First-principles data

We ran transition-state theory on RPBE with r2SCAN+rVV10's prefactor on Cu/Au(111) (single adatom, 1.5% biaxial tensile strain) (remark: not checked against measurements; the prefactor is assumed, and may be tenfold off) and found that its exchange rate per path with a surface atom at 25 °C is 76000 s⁻¹, its exchange rate per path with a surface atom at 100 °C is 2.5e+06 s⁻¹, its exchange rate per path with a surface atom at 250 °C is 1.4e+08 s⁻¹ and its exchange rate per path with a surface atom at 400 °C is 1.3e+09 s⁻¹.

When Ta/Al(111) (single adatom, 3% biaxial tensile strain) is calculated with transition-state theory on PBEsol (remark: not checked against measurements; the prefactor is assumed, and may be tenfold off), the exchange rate per path with a surface atom at 25 °C is 4.6e+10 s⁻¹ and the exchange rate per path with a surface atom at 100 °C is 1.5e+11 s⁻¹.

When a single Co adatom on Cu(110) under 1.5% of biaxial tension is calculated with transition-state theory on r2SCAN+rVV10 (remark: not checked against measurements; the adatom is metastable, as it's lower once it enters or rearranges the surface; the prefactor is assumed, and may be tenfold off), the exchange rate per path with a surface atom at 25 °C is 1.3e+06 s⁻¹, the exchange rate per path with a surface atom at 100 °C is 2.3e+07 s⁻¹, the exchange rate per path with a surface atom at 250 °C is 6.4e+08 s⁻¹ and the exchange rate per path with a surface atom at 400 °C is 4.1e+09 s⁻¹.